First-principles data

DD-PBE0 on HSE06 geometries gives the C<sub>B</sub>–C<sub>N</sub> center in hexagonal boron nitride (at the measured lattice, charge -1, spin 1/2, about C2v symmetry, nucleus: B with 3 N at 1.44 to 1.46 Å, 4.35 Å from the atom with the most spin) an isotropic ¹¹B hyperfine coupling a of 1.84 MHz, an axial ¹¹B hyperfine coupling b (A∥ = a + 2b) of 1.05 MHz, a quadrupole coupling eQVzz/h of ¹¹B of 3.60 MHz and a net spin on the atom (in its Voronoi cell) of 0.016 electrons.